Bi6PbTe10 in No. 166; r2SCAN+rVV10; largest phonon frequency in the Brillouin zone: 145 cm⁻¹; phonon band center: 81 cm⁻¹; Debye temperature from the mean phonon frequency: 156 K; max. phononic bandgap width: 0 cm⁻¹; phonon zero-point energy EZP: 15.1 meV per atom; specific heat cv at 298 K: 0.153 J g⁻¹ K⁻¹
Al2Sc6N in No. 225; r2SCAN; largest phonon frequency in the Brillouin zone: 479 cm⁻¹; phonon band center: 226 cm⁻¹; Debye temperature from the mean phonon frequency: 433 K; max. phononic bandgap width: 111 cm⁻¹; phonon zero-point energy EZP: 42.0 meV per atom; specific heat cv at 298 K: 0.595 J g⁻¹ K⁻¹
Ir2Co3 in No. 12; r2SCAN; largest phonon frequency in the Brillouin zone: 248 cm⁻¹; phonon band center: 164 cm⁻¹; Debye temperature from the mean phonon frequency: 314 K; max. phononic bandgap width: 0 cm⁻¹
cubic Laves phase Co2Sc; r2SCAN; largest phonon frequency in the Brillouin zone: 321 cm⁻¹